compound & space group & case & functional & remark & result \\
\hline
Nb2Co (101) & I4/mcm & film thickness 3.8 Å & hybrid DFT (HSE06) & - & calculated band gap E_g 0.0 eV \\
Y2GaTe & C2/c & - & hybrid DFT (HSE06) & - & density of states within about 0.4 eV of the Fermi energy 0.463 states/eV per atom \\
Ta2VO6 & C2/m & - & DFT (r2SCAN) & - & ΔH_f -2.9 eV per atom \\
Ru2Co3 & - & (001) film, about 13 Å thick ({110} on the underlying cubic axes), with Ir for the outermost Ru & DFT (r2SCAN) & - & density of states within about 0.2 eV of the Fermi energy 0.994 states/eV per atom; spin polarisation in the vicinity of the Fermi level -39.34 %; max. atomic spin moment m_s 2.060 μB \\
Ti2Rh (001) & Cmcm & film thickness 10.9 Å & hybrid DFT (HSE06) & doubtful: it includes the strain energy of another functional's geometry & surface formation energy 2.1 J/m^2 \\
Y3Rh3In2 & P6_3/mcm & - & DFT (r2SCAN) & - & density of states within about 0.4 eV of the Fermi energy 0.609 states/eV per atom \\
Hf6MnZn5 & Immm & - & r2SCAN+rVV10 & - & density of states within about 0.4 eV of the Fermi energy 0.423 states/eV per atom \\
CdF2 (110) & P4_2/mnm & film thickness 10.8 Å & DFT-PBEsol & - & surface formation energy 0.4 J/m^2 \\
hexagonal Ni3In & - & Si_In defect, on 1 of 6 sublattice sites & DFT (r2SCAN) & doubtful & net spin magnetization integrated over the cell 3.817 μB \\
W3ReS4Se4 & Pmm2 & - & vdW-DF-C09 & doubtful: the smearing may have much effect on the result & max. atomic spin moment m_s 0.000 μB \\
BaNiGa2 & R-3m & (10-10) surface, 6.0 Å film & DFT (r2SCAN) & - & E_vac − E_F 3.2 eV \\
Ag7Cu2In3 & Pm & Cd_In defect (12-fold site), on 1 of 9 sublattice sites & DFT (LDA) & doubtful: it includes the strain energy of another functional's geometry & energy of substitution 0.0 eV \\
RuNiCuAl2 & I4mm & (100) surface, 4.4 Å film & DFT-PBEsol & - & calculated band gap E_g 0.0 eV \\
ScZn2 & P6/mmm & V_Sc[0] defect, 36 atoms per supercell & hybrid DFT (HSE06) & - & density of states within about 0.4 eV of the Fermi energy 0.468 states/eV per atom \\
half-Heusler TiRhSb (110) & - & film thickness 8.6 Å & BEEF-vdW & - & ionisation energy 4.4 eV \\
Al2GeS & I-42d & - & DFT (LDA) & - & average electron effective mass 0.32 m0 \\
CsY2F7 & Cmmm & neutral F vacancy (site 2 of 3), 40-atom cell, from the pure elements & DFT-PBEsol & - & ΔE_f 6.6 eV \\
Pd3Ag2Al & C2/m & V_Ag[0] defect (site 3 of 3), 36-atom simulation cell, with respect to the elemental phases & hybrid DFT (HSE06) & doubtful: it includes the strain energy of another functional's geometry & ΔE_f 1.3 eV \\
InGa3Se3S & Pm & two-dimensional crystal, layer number N = 1 & r2SCAN+D4+SOC & doubtful & hole effective mass m_h* harmonically averaged over directions 4.467 m0 \\
MgCdO2 & Pmmn & - & r2SCAN+rVV10 & - & volume 11 Å^3/atom \\
Hf4SeS & P-6m2 & P substituting for S, 1 in 4 & hybrid DFT (HSE06) & - & density of states within about 0.4 eV of the Fermi energy 0.255 states/eV per atom \\
WMoSSe3 & Pmc2_1 & two-dimensional crystal, 3-layer stack & HSE06+D3 & - & calculated band gap E_g 1.5 eV \\
Cu2HgSnTe4 & I-42m & P substituting for Hg, 1 in 4 & DFT (r2SCAN) & - & lattice parameter a 6.281 Å; c 12.26 Å; mean dopant-site bond length (CN = 4) 2.749 Å; change in cell volume per atom -0.179 % \\
KGdTe2 (11-20) & R-3m & film thickness 8.9 Å & DFT-PBEsol & - & E_vac − E_CBM 3.7 eV \\